Within DFT-r2SCAN, orthorhombic Fe (space group Cmcm) is found to have an interband part of Im ε(ω) at a photon energy of 3 eV of 14 and an interband part of Im ε(ω) at a photon energy of 5 eV of 5.8. Within DFT-r2SCAN, tetragonal Rh₂CuAl₃ (space group P4/mmm) is found to have an interband part of Im ε(ω) at a photon energy of 0.5 eV of 34, an interband part of Im ε(ω) at a photon energy of 0.75 eV of 34, an interband part of Im ε(ω) at a photon energy of 1 eV of 30, an interband part of Im ε(ω) at a photon energy of 1.25 eV of 33, an interband part of Im ε(ω) at a photon energy of 1.5 eV of 40 and an interband part of Im ε(ω) at a photon energy of 2 eV of 17. Within DFT-r2SCAN, tetragonal TiCo₂Pt (space group P4/mmm) is found to have an interband part of Im ε(ω) at a photon energy of 3 eV of 28 and an interband part of Im ε(ω) at a photon energy of 5 eV of 6.7. Within DFT-r2SCAN, hexagonal ScAuSn (space group P6₃mc) is found to have an interband part of Im ε(ω) at a photon energy of 3 eV of 17 and an interband part of Im ε(ω) at a photon energy of 5 eV of 8.0.